Calculated properties

When Al5W (R32, #155) is calculated with HSE06, the formation energy is -0.2 eV per atom. When SeS (P1) is calculated with rev-vdW-DF2 (remark: doubtful: it relaxed to a cell whose proportions differ from the given one's by over 8%), the mean electron effective mass is 0.26 electron masses. We ran r2SCAN on ScIn2SiSe2 (C2/c) (at 1 GPa) and found that its lattice constant a is 6.893 Å, its lattice constant b is 12.48 Å, its lattice constant c is 6.761 Å, its density is 5.520 g/cm³, its mean distance to the nearest neighbour is 2.713 Å and its mean distance from the Se site to its 6 nearest neighbours is 2.909 Å. When Al4CN2S (I-42m) is calculated with PBEsol, the volume is 13 Å³ per atom. When VTi2Te4 (P-1, #2) (+1.6% biaxial strain in the (001) plane) is calculated with PBEsol, the density of states within about 0.4 eV of the Fermi level is 0.768 states/eV per atom, the largest spin moment on one atom is 1.872 μB, the energy relative to the unstrained cell is 3.477 meV/atom and the mean in-plane stress, positive in tension is 1.449 GPa. We ran HSE06 on strontium metaniobate (SrNb2O6) (P-31m, #162) and found that its onset of strong absorption (10 per μm) is 5.564 eV, its reflectance at 589 nm is 11.19 %, its refractive index at 589 nm is 2.006, its extinction coefficient at 589 nm is 0.000, its refractive index at 193 nm is 2.689 and its extinction coefficient at 193 nm is 1.272. We ran PET-OMat-S (machine-learned potential) on CdZnSSe (R3m) and found that its formation energy is -0.7 eV per atom. When Zn5CdMgO7 (R3m, #160) (at 2.5 GPa) is calculated with r2SCAN, the calculated band gap is 0.8 eV. When AuPS2 (Pm, #6) is calculated with r2SCAN+rVV10, the hole mass (harmonic mean over directions) is 0.814 m_e. We ran LDA on AuPd2V (P4/mmm, #123) and found that its calculated band gap is 0.0 eV. When AlNbO4 (P2/c) is calculated with r2SCAN, the density is 5.078 g/cm³, the mean distance to the nearest neighbour is 1.890 Å, the lattice constant a is 4.540 Å, the lattice constant b is 5.447 Å, the lattice constant c is 4.866 Å and the β of the conventional cell is 91.90 °. We ran r2SCAN on SnGaPt6 (Fm-3m, #225) (at 9 GPa) and found that its lattice constant a is 7.852 Å, its density is 18.65 g/cm³, its mean distance to the nearest neighbour is 2.776 Å, its shortest distance from Pt to its first shell of neighbours is 2.776 Å, its longest distance from Pt to its first shell of neighbours is 2.776 Å and its change in volume is -3.469 %.